Calculated properties

LiGeTe$_2$ [P-1, triclinic] by r2SCAN+rVV10 -> elastic constant (C11) 39.8 GPa, elastic constant (C12) 9.6 GPa, elastic constant (C13) 11.3 GPa, elastic constant (C22) 37.4 GPa, elastic constant (C23) 19.0 GPa, elastic constant (C33) 49.4 GPa
Y$_6$CS$_5$ [C2/m, monoclinic] by r²SCAN -> elastic constant (C11) 178 GPa, elastic constant (C12) 50.8 GPa, elastic constant (C13) 66.4 GPa, elastic constant (C22) 177 GPa, elastic constant (C23) 66.3 GPa, elastic constant (C33) 159 GPa
FeNi$_5$ [C2/m, monoclinic] by r²SCAN -> elastic constant (C44) 61.3 GPa, elastic constant (C55) 133 GPa, elastic constant (C66) 135 GPa, elastic constant (C15) -33.8 GPa, elastic constant (C25) 21.4 GPa, elastic constant (C35) 15.9 GPa
W$_2$RuIr$_9$ [P4/mmm, tetragonal] by r²SCAN -> elastic constant (C11) 597 GPa, elastic constant (C12) 236 GPa, elastic constant (C13) 230 GPa, elastic constant (C33) 589 GPa, elastic constant (C44) 266 GPa, elastic constant (C66) 277 GPa
Ba$_3$SrAg$_4$ [Pm, monoclinic] by r²SCAN -> elastic constant (C11) 33.3 GPa, elastic constant (C12) 19.2 GPa, elastic constant (C13) 15.8 GPa, elastic constant (C22) 43.5 GPa, elastic constant (C23) 20.7 GPa, elastic constant (C33) 38.5 GPa
MgPt$_2$Ga$_2$ [Pmmn, orthorhombic] by r²SCAN -> elastic constant (C44) 47.7 GPa, elastic constant (C55) 59.0 GPa, elastic constant (C66) 33.7 GPa
Pd$_5$Cu$_4$Ag [P4/mmm, tetragonal] by r²SCAN -> elastic constant (C11) 187 GPa, elastic constant (C12) 148 GPa, elastic constant (C13) 154 GPa, elastic constant (C33) 181 GPa, elastic constant (C44) 95.4 GPa, elastic constant (C66) 86.8 GPa
Y$_4$ZnC$_2$Bi [P-6m2, hexagonal] by r²SCAN -> elastic constant (C11) 145 GPa, elastic constant (C12) 53.2 GPa, elastic constant (C13) 41.3 GPa, elastic constant (C33) 136 GPa, elastic constant (C44) 37.9 GPa
Nd$_4$PdO$_7$ [P-1, triclinic] by r²SCAN -> elastic constant (C45) -5.8 GPa, elastic constant (C46) -7.2 GPa, elastic constant (C56) -2.0 GPa
La$_4$AgGa$_{12}$ [Im-3m, cubic] by r²SCAN -> elastic constant (C11) 119 GPa, elastic constant (C12) 46.4 GPa, elastic constant (C44) 53.2 GPa
In2Sn2Bi [I4/mmm] by r2SCAN+rVV10 -> elastic constant (C11) 61.4 GPa, elastic constant (C12) 42.4 GPa, elastic constant (C13) 45.5 GPa, elastic constant (C33) 47.4 GPa, elastic constant (C44) 17.2 GPa, elastic constant (C66) 3.1 GPa
HfZrCS [P6$_3$mc, hexagonal] by r²SCAN -> elastic constant (C11) 325 GPa, elastic constant (C12) 91.8 GPa, elastic constant (C13) 107 GPa, elastic constant (C33) 341 GPa, elastic constant (C44) 145 GPa
BaSF6 [C2] by r²SCAN (remark: elastically unstable) -> elastic constant (C44) 10.6 GPa, elastic constant (C55) 18.3 GPa, elastic constant (C66) -0.3 GPa, elastic constant (C15) 9.2 GPa, elastic constant (C25) -1.9 GPa, elastic constant (C35) 6.8 GPa
SnGeSe2 [P21/m] by r2SCAN+rVV10 -> elastic constant (C46) 3.4 GPa
V$_7$Fe$_6$ [R-3m, rhombohedral] by r²SCAN -> elastic constant (C11) 356 GPa, elastic constant (C12) 129 GPa, elastic constant (C13) 94.5 GPa, elastic constant (C33) 302 GPa, elastic constant (C44) 73.8 GPa, elastic constant (C14) 4.8 GPa
Ca$_8$PdAu$_2$ [C2/m, monoclinic] by r²SCAN -> elastic constant (C44) 7.1 GPa, elastic constant (C55) 16.6 GPa, elastic constant (C66) 10.5 GPa, elastic constant (C15) -4.2 GPa, elastic constant (C25) 2.4 GPa, elastic constant (C35) 2.1 GPa